First-principles data

When the reaction RuO4 → RuO3* + O* on clean Ir(111) surface (1.02 nm² cell, gas at 10 Pa) is calculated with transition-state theory on optB88-vdW//r2SCAN+rVV10 (remark: r2SCAN+rVV10 missed its lab check on sticking probabilities; a higher saddle may lie on the way; a lower, reacted state exists; an upper limit; no saddle was found), the log₁₀ of the net reaction rate per surface site (s⁻¹) at 150 °C, side reactions ignored is 4.3, the log₁₀ of the net reaction rate per surface site (s⁻¹) at 250 °C, side reactions ignored is 4.3, the log₁₀ of the net reaction rate per surface site (s⁻¹) at 350 °C, side reactions ignored is 4.2 and the log₁₀ of the net reaction rate per surface site (s⁻¹) at 450 °C, side reactions ignored is 4.2. We ran transition-state theory on r2SCAN+rVV10 on the reaction O-[C4H12NSi]* + MoCl5 → O-MoCl4* + [C4H12NSi]Cl at a full inhibitor layer of bis(dimethylamino)dimethylsilane (bound by SiMe2(NMe2)2 + H* → SiC4H12N* + C2H7N; 2.1 per nm²) on amorphous SiO₂ surface with an OH density of 4.1 nm⁻² (1.45 nm² cell, gas at 10 Pa) (remark: not checked against measurements; one patch of a glass that a learned potential made; the slab has a lower form; with estimated vibrations) and found that its log₁₀ of the net reaction rate per surface site (s⁻¹) at 250 °C, side reactions ignored is -16.2, its log₁₀ of the net reaction rate per surface site (s⁻¹) at 400 °C, side reactions ignored is -12.9 and its log₁₀ of the net reaction rate per surface site (s⁻¹) at 550 °C, side reactions ignored is -10.7. We ran transition-state theory on rev-vdW-DF2//r2SCAN+rVV10 on the reaction RuCpEt(CO)2 → RuC9H10O2* (in which the surface's Si-N bond parts; RuCpEt(CO)2 = dicarbonyl(cyclopentadienyl)(ethyl)ruthenium) at a full inhibitor layer of acetylacetone (enol) (bound by Hacac + NH2* → C5H7O2* + NH3; 3.4 per nm²), less one molecule per cell, on amorphous Si3N4 with 4.3 NH2 and 4.3 NH per nm² (1.16 nm² cell, gas at 10 Pa) (remark: not checked against measurements; its edge-sharing tetrahedra may be unusually reactive; one patch of a glass that a learned potential made; the product can fall back, so it assumes a further step that takes 1 s; the slab has a lower form; with estimated vibrations) and found that its log₁₀ of the net reaction rate per surface site (s⁻¹) at 150 °C, side reactions ignored is -27.1, its log₁₀ of the net reaction rate per surface site (s⁻¹) at 250 °C, side reactions ignored is -24.9 and its log₁₀ of the net reaction rate per surface site (s⁻¹) at 350 °C, side reactions ignored is -23.4. We ran transition-state theory on r2SCAN+rVV10 on the reaction MoO2Cl2 → MoO2Cl* + Cl* at a full inhibitor layer of bis(dimethylamino)dimethylsilane (bound by SiMe2(NMe2)2 → SiC6H17N2* + ½ H2; 2.0 per nm²), less one molecule per cell, on clean Mo(110) surface (1.54 nm² cell, gas at 10 Pa) (remark: not checked against measurements; an upper limit; with estimated vibrations) and found that its log₁₀ of the net reaction rate per surface site (s⁻¹) at 250 °C, side reactions ignored is 4.2, its log₁₀ of the net reaction rate per surface site (s⁻¹) at 400 °C, side reactions ignored is 4.2 and its log₁₀ of the net reaction rate per surface site (s⁻¹) at 550 °C, side reactions ignored is 4.1. We ran transition-state theory on rev-vdW-DF2//r2SCAN+rVV10 on the reaction MoO2Cl2 → MoO2Cl* + Cl* at a full inhibitor layer of trimethoxy(propyl)silane (bound by Si(nPr)(OMe)3 + H* → SiC5H13O2* + CH4O; 2.5 per nm²) on amorphous HfO₂ surface with an OH density of 6.7 nm⁻² (1.19 nm² cell, gas at 10 Pa) (remark: not checked against measurements; from a constrained structure, not a true saddle; in the adsorbed product the ligand only bridges to the surface; one patch of a glass that a learned potential made; the product can fall back, so it assumes a further step that takes 1 s; the top may be a constrained point on the way into the layer; with estimated vibrations) and found that its log₁₀ of the net reaction rate per surface site (s⁻¹) at 250 °C, side reactions ignored is -6.1, its log₁₀ of the net reaction rate per surface site (s⁻¹) at 400 °C, side reactions ignored is -7.8 and its log₁₀ of the net reaction rate per surface site (s⁻¹) at 550 °C, side reactions ignored is -8.9. We ran transition-state theory on r2SCAN+rVV10 on the reaction Ru(tmm)(CO)3 → Ru(tmm)(CO)2* + CO* (Ru(tmm)(CO)3 = tricarbonyl(trimethylenemethane)ruthenium) at a full inhibitor layer of 1,3-dimethylimidazol-2-ylidene (bound by IMe → C5H7N2* + ½ H2; 3.4 per nm²), less one molecule per cell, on clean Cu(111) surface (1.48 nm² cell, gas at 10 Pa) (remark: not checked against measurements; the inhibitors move aside, over an unknown barrier; the product can fall back, so it assumes a further step that takes 1 s; with estimated vibrations) and found that its log₁₀ of the net reaction rate per surface site (s⁻¹) at 150 °C, side reactions ignored is -8.1, its log₁₀ of the net reaction rate per surface site (s⁻¹) at 250 °C, side reactions ignored is -9.1 and its log₁₀ of the net reaction rate per surface site (s⁻¹) at 350 °C, side reactions ignored is -9.7. When the reaction HfCp(NMe2)3 → C11H22HfN3* + H* (by C-H scission; HfCp(NMe2)3 = (cyclopentadienyl)tris(dimethylamido)hafnium) at a full inhibitor layer of methanethiol (bound by MeSH → CH3S* + ½ H2; 8.1 per nm²) on clean W(110) surface (1.48 nm² cell, gas at 10 Pa) is calculated with transition-state theory on optB88-vdW//r2SCAN+rVV10 (remark: not checked against measurements; a product has no bond to the surface, and might desorb; with estimated vibrations), the log₁₀ of the net reaction rate per surface site (s⁻¹) at 150 °C, side reactions ignored is -41.2, the log₁₀ of the net reaction rate per surface site (s⁻¹) at 250 °C, side reactions ignored is -34.7 and the log₁₀ of the net reaction rate per surface site (s⁻¹) at 350 °C, side reactions ignored is -30.3. We ran transition-state theory on rev-vdW-DF2//r2SCAN+rVV10 on the reaction Ru(cymene)(chd) → Ru(cymene)* + chd* (Ru(cymene)(chd) = (1,3-cyclohexadiene)(p-cymene)ruthenium) at a full inhibitor layer of aniline (bound by aniline → C6H6N* + ½ H2; 1.9 per nm²) on clean Ru(0001) surface (1.57 nm² cell, gas at 10 Pa) (remark: not checked against measurements; a spectator ligand has slipped on or left its metal; from a constrained structure, not a true saddle; its electronic state is in doubt; the product can fall back, so it assumes a further step that takes 1 s; with estimated vibrations) and found that its log₁₀ of the net reaction rate per surface site (s⁻¹) at 150 °C, side reactions ignored is -19.3, its log₁₀ of the net reaction rate per surface site (s⁻¹) at 250 °C, side reactions ignored is -18.5 and its log₁₀ of the net reaction rate per surface site (s⁻¹) at 350 °C, side reactions ignored is -18.0. We ran transition-state theory on HSE06-D3(BJ)//r2SCAN+rVV10 on the reaction [C2H3O2]* + MoO2Cl2 → Cl* + [C2H3O2]MoO2Cl* at a full inhibitor layer of acetic acid (bound by AcOH + OH* → C2H3O2* + H2O; 5.7 per nm²), less one molecule per cell, on (0001) surface of wurtzite CoO bearing 5.7 bridging OH groups per square nanometre, representing cobalt native oxide (1.40 nm² cell, gas at 10 Pa) (remark: not checked against measurements; from a constrained structure, not a true saddle; the product can fall back, so it assumes a further step that takes 1 s; with estimated vibrations) and found that its log₁₀ of the net reaction rate per surface site (s⁻¹) at 250 °C, side reactions ignored is -8.3, its log₁₀ of the net reaction rate per surface site (s⁻¹) at 400 °C, side reactions ignored is -6.6 and its log₁₀ of the net reaction rate per surface site (s⁻¹) at 550 °C, side reactions ignored is -7.5. When the reaction C6H6N* + H* → aniline at a full inhibitor layer of aniline (bound by aniline + OH* → C6H6N* + H2O; 2.7 per nm²) on model native oxide of Mo: a-MoO₃, 4.1 OH nm⁻² (1.46 nm² cell) is calculated with transition-state theory on r2SCAN+rVV10 (remark: this method missed its lab check on layers' densities and losses; a structure isn't fully relaxed; from a constrained structure, not a true saddle; one patch of a glass that a learned potential made; the loss may only thin the layer; with estimated vibrations), the log₁₀ of the net reaction rate per surface site (s⁻¹) at 150 °C, side reactions ignored is 5.3, the log₁₀ of the net reaction rate per surface site (s⁻¹) at 250 °C, side reactions ignored is 6.9, the log₁₀ of the net reaction rate per surface site (s⁻¹) at 350 °C, side reactions ignored is 8.0 and the log₁₀ of the net reaction rate per surface site (s⁻¹) at 450 °C, side reactions ignored is 8.7. When the reaction O-H* + AlMe2(OiPr) → O-AlMe2* + iPrOH (AlMe2(OiPr) = isopropoxodimethylaluminium) at a full inhibitor layer of acetylacetone (enol) (bound by Hacac + OH* → C5H7O2* + H2O; 3.6 per nm²), less one molecule per cell, on amorphous Al2O3 with 7.2 OH per nm² (1.11 nm² cell, gas at 10 Pa) is calculated with transition-state theory on HSE06-D3(BJ)//r2SCAN+rVV10 (remark: not checked against measurements; from a constrained structure, not a true saddle; one patch of a glass that a learned potential made; the slab has a lower form; with estimated vibrations), the log₁₀ of the net reaction rate per surface site (s⁻¹) at 150 °C, side reactions ignored is 4.3, the log₁₀ of the net reaction rate per surface site (s⁻¹) at 250 °C, side reactions ignored is 3.6 and the log₁₀ of the net reaction rate per surface site (s⁻¹) at 350 °C, side reactions ignored is 2.7. We ran transition-state theory on rev-vdW-DF2//r2SCAN+rVV10 on the reaction [C5H7O2]* + HfCl4 → Cl* + [C5H7O2]HfCl3* at a full inhibitor layer of acetylacetone (enol) (bound by Hacac → C5H7O2* + ½ H2; 3.4 per nm²) on clean TiN(100) (1.78 nm² cell, gas at 10 Pa) (remark: not checked against measurements; an unconfirmed saddle; other bonds change too; the product can fall back, so it assumes a further step that takes 1 s; with estimated vibrations) and found that its log₁₀ of the net reaction rate per surface site (s⁻¹) at 150 °C, side reactions ignored is -16.5, its log₁₀ of the net reaction rate per surface site (s⁻¹) at 250 °C, side reactions ignored is -15.9 and its log₁₀ of the net reaction rate per surface site (s⁻¹) at 350 °C, side reactions ignored is -15.4. We ran transition-state theory on optB88-vdW//r2SCAN+rVV10 on the reaction [C6H6N]* + Hf(NMe2)4 → NMe2* + [C6H6N]Hf(NMe2)3 (Hf(NMe2)4 = tetrakis(dimethylamido)hafnium) at a full inhibitor layer of aniline (bound by aniline + OH* → C6H6N* + H2O; 4.2 per nm²), less one molecule per cell, on Cu₂O(100) with a bridging OH density of 5.6 nm⁻², as a model of the native oxide on Cu (1.43 nm² cell, gas at 10 Pa) (remark: not checked against measurements; a higher saddle may lie on the way; an unconfirmed saddle; in the adsorbed product the ligand only bridges to the surface; the separated products may be too high; with estimated vibrations) and found that its log₁₀ of the net reaction rate per surface site (s⁻¹) at 150 °C, side reactions ignored is -23.8, its log₁₀ of the net reaction rate per surface site (s⁻¹) at 250 °C, side reactions ignored is -20.5 and its log₁₀ of the net reaction rate per surface site (s⁻¹) at 350 °C, side reactions ignored is -18.2. When the reaction MoCl5 → MoCl4* + Cl* at a full inhibitor layer of acetylacetone (enol) (bound by Hacac + OH* → C5H7O2* + H2O; 2.0 per nm²), less one molecule per cell, on amorphous TiO₂ surface with an OH density of 4.1 nm⁻² (1.46 nm² cell, gas at 10 Pa) is calculated with transition-state theory on HSE06-D3(BJ)//r2SCAN+rVV10 (remark: not checked against measurements; from a constrained structure, not a true saddle; one patch of a glass that a learned potential made; the product can fall back, so it assumes a further step that takes 1 s; the true top may be higher; with estimated vibrations), the log₁₀ of the net reaction rate per surface site (s⁻¹) at 250 °C, side reactions ignored is 2.1, the log₁₀ of the net reaction rate per surface site (s⁻¹) at 400 °C, side reactions ignored is -1.4 and the log₁₀ of the net reaction rate per surface site (s⁻¹) at 550 °C, side reactions ignored is -3.7. When the reaction Hf(MeCp)2Me2 → Hf(MeCp)2Me* + Me* (Hf(MeCp)2Me2 = dimethylbis(methylcyclopentadienyl)hafnium) on hydroxylated ZrO₂(1̄11) in the monoclinic phase, with 4.5 bridging OH/nm² (1.33 nm² cell, gas at 10 Pa) is calculated with transition-state theory on HSE06-D3(BJ)//r2SCAN+rVV10 (remark: r2SCAN+rVV10 missed its lab check on sticking probabilities; the product can fall back, so it assumes a further step that takes 1 s; with estimated vibrations), the log₁₀ of the net reaction rate per surface site (s⁻¹) at 150 °C, side reactions ignored is 3.2, the log₁₀ of the net reaction rate per surface site (s⁻¹) at 250 °C, side reactions ignored is 0.7, the log₁₀ of the net reaction rate per surface site (s⁻¹) at 350 °C, side reactions ignored is -1.8 and the log₁₀ of the net reaction rate per surface site (s⁻¹) at 450 °C, side reactions ignored is -3.6. When the reaction RuCpEt(CO)2 → Ru(C5H5)Et(CO)* + CO (RuCpEt(CO)2 = dicarbonyl(cyclopentadienyl)(ethyl)ruthenium) on amorphous Ta₂O₅ surface with an OH density of 4.7 nm⁻² (1.27 nm² cell, gas at 10 Pa) is calculated with transition-state theory on r2SCAN+rVV10 (remark: this method missed its lab check on sticking probabilities; one patch of a glass that a learned potential made; the saddle may be that of another motion; the slab has a lower form; with estimated vibrations), the log₁₀ of the net reaction rate per surface site (s⁻¹) at 150 °C, side reactions ignored is -14.0, the log₁₀ of the net reaction rate per surface site (s⁻¹) at 250 °C, side reactions ignored is -11.7, the log₁₀ of the net reaction rate per surface site (s⁻¹) at 350 °C, side reactions ignored is -10.1 and the log₁₀ of the net reaction rate per surface site (s⁻¹) at 450 °C, side reactions ignored is -8.9. When the reaction CoCp2 → Co(C5H5)* + C5H5* (CoCp2 = bis(cyclopentadienyl)cobalt) at a full inhibitor layer of acetylacetone (enol) (bound by Hacac → C5H7O2* + ½ H2; 2.7 per nm²) on clean Co(0001) surface (1.47 nm² cell, gas at 10 Pa) is calculated with transition-state theory on r2SCAN+rVV10 (remark: not checked against measurements; a structure isn't fully relaxed; a surface atom is drawn up, over an unknown barrier; from a constrained structure, not a true saddle; the final products' energy is unknown; the inhibitors move aside, over an unknown barrier; with estimated vibrations), the log₁₀ of the net reaction rate per surface site (s⁻¹) at 150 °C, side reactions ignored is -49.9, the log₁₀ of the net reaction rate per surface site (s⁻¹) at 250 °C, side reactions ignored is -40.6 and the log₁₀ of the net reaction rate per surface site (s⁻¹) at 350 °C, side reactions ignored is -34.3. When the reaction O-H* + Ru(tmm)(CO)3 → O-Ru(CO)3(tmm·H)* (Ru(tmm)(CO)3 = tricarbonyl(trimethylenemethane)ruthenium) at a full inhibitor layer of (dimethylamino)trimethylsilane (bound by SiMe3(NMe2) + H* → SiC3H9* + C2H7N; 3.4 per nm²) on amorphous InGaZnO₄ surface with an OH density of 6.9 nm⁻² (1.16 nm² cell, gas at 10 Pa) is calculated with transition-state theory on optB88-vdW//r2SCAN+rVV10 (remark: not checked against measurements; a surface atom is drawn up, over an unknown barrier; from a constrained structure, not a true saddle; one patch of a glass that a learned potential made; the final products' energy is unknown; the slab has a lower form; with estimated vibrations), the log₁₀ of the net reaction rate per surface site (s⁻¹) at 150 °C, side reactions ignored is -33.2, the log₁₀ of the net reaction rate per surface site (s⁻¹) at 250 °C, side reactions ignored is -27.0 and the log₁₀ of the net reaction rate per surface site (s⁻¹) at 350 °C, side reactions ignored is -22.8. We ran transition-state theory on r2SCAN+rVV10 on the reaction Ge2H6 → GeH2(GeH3)* + H* on bare Si(100) slab with buckled Si–Si dimers in p(2×2) periodicity (1.18 nm² cell, gas at 10 Pa) (remark: this method missed its lab check on sticking probabilities; a lower path may exist; with estimated vibrations) and found that its log₁₀ of the net reaction rate per surface site (s⁻¹) at 150 °C, side reactions ignored is 4.3, its log₁₀ of the net reaction rate per surface site (s⁻¹) at 250 °C, side reactions ignored is 4.3, its log₁₀ of the net reaction rate per surface site (s⁻¹) at 350 °C, side reactions ignored is 4.2 and its log₁₀ of the net reaction rate per surface site (s⁻¹) at 450 °C, side reactions ignored is 4.1.